First-principles data

compound & symmetry & system & theory & remark & result \\
\hline
Mn₂AlGe & No. 107 & +1% uniaxial deformation along [110] & SevenNet-l3i5 (machine-learned potential) & - & energy difference ΔE with respect to the unstrained lattice 0.708 meV atom⁻¹; uniaxial stress (tension positive) 1.603 GPa \\
HfZrTiS6 & Cm & +1.2% uniaxial strain along [010] & PET-OMAD-S+D3(BJ) (machine-learned potential) & - & energy difference ΔE with respect to the unstrained lattice 1.115 meV atom⁻¹; uniaxial stress (tension positive) 1.535 GPa \\
tellurium disulfide (TeS₂) & No. 164 & (0001)-plane biaxial strain: -1.5% & PET-OMat-S+D3(BJ) (machine-learned potential) & - & energy difference ΔE with respect to the unstrained lattice 4.537 meV atom⁻¹; mean in-plane stress (negative in compression) -2.039 GPa \\
Cd₂Hg₃S₃Se₂ & No. 44 & (001)-plane biaxial strain: -2.4% & Stillinger-Weber (force field) & - & energy difference ΔE with respect to the unstrained lattice 8.433 meV atom⁻¹; mean in-plane stress (negative in compression) -2.197 GPa \\
Rb2PdF5 & P4/mmm & -1.2% biaxial strain in the (100) plane & SevenNet-l3i5 (machine-learned potential) & - & energy difference ΔE with respect to the unstrained lattice 1.082 meV atom⁻¹; mean in-plane stress (negative in compression) -0.714 GPa \\
TiSi₃C₄ & No. 156 & +2.4% axial strain along [1-100] at fixed cross-section & PBEsol & - & energy difference ΔE with respect to the unstrained lattice 7.739 meV atom⁻¹; uniaxial stress (tension positive) 9.494 GPa \\
Hf₂TiS₆ & No. 164 & (0001)-plane biaxial strain: +1% & rVV10 & - & energy difference ΔE with respect to the unstrained lattice 2.128 meV atom⁻¹; mean in-plane stress (negative in compression) 1.545 GPa \\
CuSn₄ & No. 68 & -1% uniaxial deformation along [010] & r2SCAN & doubtful & energy difference ΔE with respect to the unstrained lattice 0.840 meV atom⁻¹ \\
ordered CdS₀.₅Te₀.₅ & No. 115 & +2.4% uniaxial deformation along [100] & Stillinger-Weber (force field) & - & energy difference ΔE with respect to the unstrained lattice 3.245 meV atom⁻¹; uniaxial stress (tension positive) 1.518 GPa \\
bismuth metasilicate (Bi₂SiO₅) & No. 36 & -3% axial strain along [100] at fixed cross-section & optB88-vdW & - & energy difference ΔE with respect to the unstrained lattice 5.625 meV atom⁻¹; uniaxial stress (tension positive) -4.066 GPa \\
Ag2ZnSiS4 & Pc & -1.5% biaxial strain in the (010) plane & MACE-MPA-0 (machine-learned potential) & - & energy difference ΔE with respect to the unstrained lattice 2.547 meV atom⁻¹; mean in-plane stress (negative in compression) -1.248 GPa \\
PdP2O6 & Pmna & +1.5% uniaxial strain along [100] & MACE-MPA-0 (machine-learned potential) & - & energy difference ΔE with respect to the unstrained lattice 0.975 meV atom⁻¹; uniaxial stress (tension positive) 1.384 GPa \\
wurtzite BeO & P63mc & +4.5% shear strain between [1-100] and [11-20] & r2SCAN & - & energy difference ΔE with respect to the unstrained lattice 7.283 meV atom⁻¹; shear stress 7.569 GPa \\
ordered Mg₀.₈Zn₀.₂Se & No. 160 & +1.5% uniaxial deformation along [1-100] & SevenNet-l3i5 (machine-learned potential) & - & energy difference ΔE with respect to the unstrained lattice 0.957 meV atom⁻¹; uniaxial stress (tension positive) 0.794 GPa \\
ordered In₀.₅Ga₀.₅S & No. 11 & (010) plane strained biaxially by +2.4%, remaining dimensions unchanged & PBEsol & - & energy difference ΔE with respect to the unstrained lattice 3.885 meV atom⁻¹; mean in-plane stress (negative in compression) 0.885 GPa \\
ordered PbS₀.₈Te₀.₂ & No. 166 & (11-20)-plane biaxial strain: +1% & PBEsol & - & energy difference ΔE with respect to the unstrained lattice 1.712 meV atom⁻¹; mean in-plane stress (negative in compression) 0.997 GPa \\
Cd₂SnSiP₄ & No. 82 & (110)-plane biaxial strain: +2.4% & mBEEF & - & energy difference ΔE with respect to the unstrained lattice 11.07 meV atom⁻¹; mean in-plane stress (negative in compression) 3.178 GPa \\
epsilon-Au₃In & - & (001)-plane biaxial strain: +1.5% & PBEsol & doubtful & energy difference ΔE with respect to the unstrained lattice 3.452 meV atom⁻¹ \\
In₅GaSe₃S₃ & No. 156 & (0001)-plane biaxial strain: +0.75% & PET-OMAD-S+D3(BJ) (machine-learned potential) & - & energy difference ΔE with respect to the unstrained lattice 0.826 meV atom⁻¹; mean in-plane stress (negative in compression) 0.686 GPa \\
SnSi₅ & No. 119 & +3% axial strain along [001] at fixed cross-section & WC & - & energy difference ΔE with respect to the unstrained lattice 8.152 meV atom⁻¹; uniaxial stress (tension positive) 3.844 GPa \\
Cd₆Zn₂SSe₇ & No. 156 & (0001)-plane biaxial strain: +1.5% & BEEF-vdW & - & energy difference ΔE with respect to the unstrained lattice 2.542 meV atom⁻¹; mean in-plane stress (negative in compression) 1.118 GPa \\
CaSr3S4 & P4/mmm & +3% biaxial strain in the (100) plane & CHGNet 0.3.0 (machine-learned potential) & - & energy difference ΔE with respect to the unstrained lattice 9.141 meV atom⁻¹; mean in-plane stress (negative in compression) 1.808 GPa \\
Au & Fm-3m & +1.5% uniaxial strain along [111] & r2SCAN+D4 & doubtful: the k-mesh, or the interpolation on it, may be too coarse & energy difference ΔE with respect to the unstrained lattice -0.068 meV atom⁻¹; uniaxial stress (tension positive) 0.541 GPa \\
bromine monochloride (BrCl) & No. 63 & (100)-plane biaxial strain: -0.5% & r2SCAN+D3(BJ) & doubtful: it relaxed to a cell whose proportions differ from the given one's by over 8% & energy difference ΔE with respect to the unstrained lattice 0.161 meV atom⁻¹; mean in-plane stress (negative in compression) -0.176 GPa \\
Ga₂S₂Te & No. 9 & +3% uniaxial deformation along [100] & r2SCAN & - & energy difference ΔE with respect to the unstrained lattice 3.371 meV atom⁻¹; uniaxial stress (tension positive) 1.323 GPa \\
elpasolite K₂LiAlH₆ & - & (001)-plane biaxial strain: -0.8% & r2SCAN+D3(BJ)-ATM & - & energy difference ΔE with respect to the unstrained lattice 0.285 meV atom⁻¹; mean in-plane stress (negative in compression) -0.506 GPa \\
Au₃Cu & No. 221 & (110)-plane biaxial strain: -2% & r2SCAN & - & energy difference ΔE with respect to the unstrained lattice 6.138 meV atom⁻¹; mean in-plane stress (negative in compression) -2.698 GPa \\
GaAl₂PAs₂ & No. 156 & (0001)-plane biaxial strain: +1.2% & PBEsol+D3 & - & energy difference ΔE with respect to the unstrained lattice 3.294 meV atom⁻¹; mean in-plane stress (negative in compression) 2.001 GPa \\
Sr₂Ga₂Al₂TeS₇ & No. 8 & -1.2% uniaxial deformation along [100] & r2SCAN & - & energy difference ΔE with respect to the unstrained lattice 0.566 meV atom⁻¹; uniaxial stress (tension positive) -0.612 GPa \\
Al₃BP₃As & No. 25 & (001) plane strained biaxially by +1%, remaining dimensions unchanged & r2SCAN & - & energy difference ΔE with respect to the unstrained lattice 2.426 meV atom⁻¹; mean in-plane stress (negative in compression) 2.081 GPa \\
aluminum nitride (AlN) & No. 216 & -1% uniaxial deformation along [110] & r2SCAN & - & energy difference ΔE with respect to the unstrained lattice 1.134 meV atom⁻¹; uniaxial stress (tension positive) -3.512 GPa \\
BaTeSe2 & P4mm & +2% biaxial strain in the (001) plane, other dimensions held & PET-OMAD-S (machine-learned potential) & - & energy difference ΔE with respect to the unstrained lattice 8.962 meV atom⁻¹; mean in-plane stress (negative in compression) 2.228 GPa \\